DFT results

1. Ir(111)-(2×2) with 0.25 ML of O in fcc sites, surface Ir atom (bonded to 9 Ir, and to C of the adsorbate; 1.2 Å below the adsorbate-free surface's top heavy atom) beside intact adsorbed benzene, adsorbate coverage of 0.98 per nm²: r²SCAN on r²SCAN+rVV10 geometries (remark: a bond of the surface opens) ground-state partial charge on Ir from Bader analysis 0.07 e, atoms-in-molecules (AIM) charge on Ir with the core vacancy present and its charge counted -0.10 e